{"formula": "Ba2AgTe4", "sg": "P-4m2, tetragonal", "xc": "r2SCAN", "magnetic moment [μ_B/atom]": 0.00}
{"formula": "SrPd4Bi12", "sg": "Im-3, cubic", "xc": "r2SCAN+rVV10", "magnetic moment [μ_B/atom]": 0.00}